Simulation summary

Y4C7 (space group P2_1/c, No. 14), C_Y + Y_C antisite pair, charge: 0; r²SCAN (remark: ends as another defect, in which an exchanged atom lies far from the site that it was given); energy to exchange two nearby atoms: 6.82 eV
CuInSeS (space group I212121), Cu and In on each other's sites, charge: 0; r²SCAN; energy to exchange two nearby atoms: 0.87 eV